Calculated properties

1. delta′-NNb [P6_3/mmc, No. 194], (0001) biaxial strain, ε = +0.5%: DFT (PBEsol) strain normal to the (0001) plane -0.272 %
2. Ta2O5 [Cmmm], -0.8% biaxial strain in the (001) plane: SCAN (remark: doubtful) mean electron effective mass 0.41 m_e
3. Ge2Si3Sn [P3m1, No. 156], (0001) biaxial strain, ε = +3.6%: GFN1-xTB (tight binding) (remark: without LO-TO splitting) highest zone-center phonon frequency 367 cm-1
4. Bi4Cr3O12Sr [Im-3, No. 204]: PBE+U volume 14.4 Å³/atom
5. SiTa [Pnma, No. 62]: DFT (PBEsol) formation energy -0.47 eV/atom
6. C2HfN2Zr3 [Cm, No. 8]: DFT (PBEsol) density of states within about 0.2 eV of the Fermi level 0.258 states/eV per atom
7. β-GaSe, initial space group P63/mmc: PBE+D3(BJ) formation energy -0.56 eV/atom; vs measured: GaSe (phase not stated): formation enthalpy -38 kcal/mol (298 K)
8. CsCl-type CuTi, starting from the CsCl-type structure: r2SCAN meta-GGA (remark: doubtful) density of states within about 0.2 eV of the Fermi level 0.547 states/eV per atom, spin polarisation near the Fermi level -15.77 %
9. IInMgSe2 [P2/m, No. 10]: B3LYP computed smallest direct gap 1.935 eV
10. GeN16Si11 [P1, No. 1], under uniaxial strain of -1% in the [001] direction: GFN1-xTB (tight binding) volume 11.5 Å³/atom
11. hexagonal close-packed Ni, +1.6% strain along [1-100], no Poisson relaxation: MACE-MPA-0 (machine-learned potential) lowest optical phonon at the zone centre (negative if imaginary) 132.3 cm⁻¹
12. Mg4O5Zn [Immm, No. 71], in the Mg4CdO5 lattice: PBE+D3 mean electron effective mass 0.30 m_e
13. Ag2CuSn [Pmm2, No. 25], under uniaxial strain of -1% in the [001] direction: DFT (PBEsol) density of states within about 0.2 eV of the Fermi level 0.261 states/eV per atom, energy relative to the unstrained cell 0.407 meV/atom, uniaxial stress, positive in tension -0.721 GPa
14. Cu2AlGaO4 [Imm2]: DFT (PBEsol) formation energy -1.74 eV/atom
15. Cd4HgTe5 [I-4, No. 82]: PET-OMat-S (machine-learned potential) volume 36.5 Å³/atom
16. Mg2O6SnTi [Pmm2, No. 25]: DFT (PBEsol) formation energy -2.29 eV/atom